compound  symmetry  theory  bulk modulus [GPa]
Cd4Zn3S5Te2  R3m  PBEsol  56
Nb3Ru  Pm-3n  r²SCAN  220
CoPdZn10  C2/m  PET-OMat-S (machine-learned potential)  97
O6Se2Si  P21/c  PBEsol  48